r²SCAN predicts that a neutral vanadium vacancy in MnV3Ta2 (R-3m, no. 166) (24-atom host supercell) has a density of states within about 0.4 eV of the Fermi energy of 0.756 states/eV per atom.

r²SCAN gives a neutral nickel vacancy in Cu2Ni (Immm, no. 71) (27-atom host supercell) (remark: doubtful) a density of states within about 0.4 eV of the Fermi energy of 0.719 states/eV per atom.

PET-OMat-S (machine-learned potential) predicts that Mo2W3Hf3N8 (Pm, no. 6) has a G_VRH of 191.3 GPa, a polycrystalline Young's modulus (Hill) of 478.1 GPa, a Γ-point frequency of the computational cell's topmost phonon branch of 614.4 cm-1, an E_mix (ref. W3MoN4 and Hf3MoN4, both Pmn21) of -84.79 meV/atom, a VRH Poisson's ratio of 0.250 and a polycrystalline longitudinal sound velocity of 6.552 km/s.

GGA-PBEsol gives the (001) face of α-VNaO3 (5.5-Å-thick slab) an average nearest-neighbor distance of 1.800 angstrom, a distance between the top and bottom atomic planes of the slab of 5.984 angstrom and a min. internuclear distance of 1.605 angstrom.

LAK predicts that ScZrBC2 (Cmcm, no. 63) has a theoretical electronic band gap of 0.00 eV.

rev-vdW-DF2 predicts that the (11-20) face of Al2InScN4 (R-3m, no. 166) (4.6-Å-thick slab) (remark: doubtful: it includes the strain energy of another functional's geometry) has a surface energy per unit area of 2.58 J/m^2.

r²SCAN+rVV10 gives the (010) face of MnP-type PtSi (7.2-Å-thick slab) (remark: doubtful: it includes the strain energy of another functional's geometry) a surface energy per unit area of 1.84 J/m^2.

GGA-PBEsol gives a titanium substitutional on scandium in double perovskite NbScBa2O6 (1 out of 4) a substitution energy of 1.38 eV.

GGA-PBE predicts that a (11-20)-oriented film of GeTe (thickness: approx. 13 Å) has an EA of 4.10 eV.

PBE+D3(BJ) gives HfSSe (Cm, no. 8) (remark: doubtful) an electron effective mass of 0.48 m_0.

PET-MAD-S 1.6 (machine-learned potential) predicts that a tantalum substitutional on titanium in TiSi (Cmmm, no. 65) (1 out of 16) has a substitution energy of 0.70 eV.

PBE+D3(BJ) predicts that a cadmium substitutional on antimony (site 2 of 2) in Bi2PbSb2Te7 (P3m1, no. 156) (1 out of 6) has a cell parameter a of 4.346 angstrom, a c lattice constant of 23.59 angstrom, a mean distance between the dopant and its 6 nearest neighbours of 3.053 angstrom and a per-atom volume change ΔV/V0 of -0.701 %.